hexagonal As1 C2 Hg1 Nb4 in P-6m2, #187 was studied in PET-OMAD-S (machine-learned potential), where its C44 equals 107.9 GPa, its isotropic Poisson ratio (VRH) equals 0.275, its polycrystalline longitudinal sound velocity equals 5.644 km s⁻¹, its transverse sound velocity v_t of the polycrystalline aggregate equals 3.144 km s⁻¹ and its elastic Debye temperature θ_D equals 425.5 K. rock salt InAs in Fm-3m, #225 (on the lattice of InP) was studied in LDA, where its C44 equals 20.92 GPa, its isotropic Poisson ratio (VRH) equals 0.344, its polycrystalline longitudinal sound velocity equals 4.752 km s⁻¹, its transverse sound velocity v_t of the polycrystalline aggregate equals 2.316 km s⁻¹ and its elastic Debye temperature θ_D equals 285.4 K. Experiment gives unstrained InAs (F-43m) a Poisson's ratio of 0.28 (polycrystal), a longitudinal speed of sound of 4.35 km/s and a transverse speed of sound of 2.35 km/s. Experiment gives unstrained InAs (sphalerite, F-43m) a Debye temperature of 249 K (0 K). trigonal Cd3 Hg3 S1 Se5 in P3m1, #156 was studied in Stillinger-Weber (force field), where its C44 equals 22.71 GPa, its isotropic Poisson ratio (VRH) equals 0.300, its polycrystalline longitudinal sound velocity equals 3.590 km s⁻¹, its transverse sound velocity v_t of the polycrystalline aggregate equals 1.919 km s⁻¹ and its elastic Debye temperature θ_D equals 211.8 K. cubic Rh1 Sn2 in Fm-3m, #225 was studied in HSE06, where its C44 equals 32.61 GPa, its isotropic Poisson ratio (VRH) equals 0.364, its polycrystalline longitudinal sound velocity equals 4.273 km s⁻¹, its transverse sound velocity v_t of the polycrystalline aggregate equals 1.976 km s⁻¹ and its elastic Debye temperature θ_D equals 239.9 K. Sr3Ga2Cu2O5Se2 in I4/mmm was studied in SevenNet-l3i5 (machine-learned potential), where its C44 equals 35.44 GPa, its isotropic Poisson ratio (VRH) equals 0.300, its polycrystalline longitudinal sound velocity equals 4.764 km s⁻¹, its transverse sound velocity v_t of the polycrystalline aggregate equals 2.546 km s⁻¹ and its elastic Debye temperature θ_D equals 339.7 K. Within CHGNet 0.3.0 (machine-learned potential), tetragonal Al1 Cr1 La2 O6 in P4/mmm, #123 (remark: not the ground state) is found to have a C44 of 84.24 GPa, an isotropic Poisson ratio (VRH) of 0.294, a polycrystalline longitudinal sound velocity of 6.575 km s⁻¹, a transverse sound velocity v_t of the polycrystalline aggregate of 3.552 km s⁻¹ and an elastic Debye temperature θ_D of 521.5 K. rhombohedral Al3 As1 Bi4 In2 in R3m, #160 was studied in PET-MAD-S 1.6 (machine-learned potential), where its C44 equals 20.19 GPa, its isotropic Poisson ratio (VRH) equals 0.279, its polycrystalline longitudinal sound velocity equals 3.472 km s⁻¹, its transverse sound velocity v_t of the polycrystalline aggregate equals 1.921 km s⁻¹ and its elastic Debye temperature θ_D equals 199.4 K. trigonal Cd2 Hg2 Se1 Te3 in P3m1, #156 was studied in Stillinger-Weber (force field), where its C44 equals 16.21 GPa, its isotropic Poisson ratio (VRH) equals 0.321, its polycrystalline longitudinal sound velocity equals 3.135 km s⁻¹, its transverse sound velocity v_t of the polycrystalline aggregate equals 1.609 km s⁻¹ and its elastic Debye temperature θ_D equals 168.3 K. tetragonal Cu2 Ga1 Te4 Zn1 in I-4, #82 was studied in SevenNet-l3i5 (machine-learned potential), where its C44 equals 25.50 GPa, its isotropic Poisson ratio (VRH) equals 0.333, its polycrystalline longitudinal sound velocity equals 3.427 km s⁻¹, its transverse sound velocity v_t of the polycrystalline aggregate equals 1.716 km s⁻¹ and its elastic Debye temperature θ_D equals 188.9 K. Within SevenNet-l3i5 (machine-learned potential), hexagonal Cl3 Sc1 in P6₃/m, #176 (remark: doubtful: it relaxed to a cell whose proportions differ from the given one's by over 8%) is found to have a C44 of 1.08 GPa and an isotropic Poisson ratio (VRH) of 0.259. hexagonal Ag1 La1 Sb1 in P6₃/mmc, #194 was studied in HSE06, where its C44 equals 46.42 GPa, its isotropic Poisson ratio (VRH) equals 0.251, its polycrystalline longitudinal sound velocity equals 3.904 km s⁻¹, its transverse sound velocity v_t of the polycrystalline aggregate equals 2.250 km s⁻¹ and its elastic Debye temperature θ_D equals 247.6 K. rhombohedral As1 Ba4 O6 in R-3c, #167 was studied in PBEsol, where its C44 equals 30.11 GPa, its isotropic Poisson ratio (VRH) equals 0.295, its polycrystalline longitudinal sound velocity equals 4.497 km s⁻¹, its transverse sound velocity v_t of the polycrystalline aggregate equals 2.423 km s⁻¹ and its elastic Debye temperature θ_D equals 311.6 K.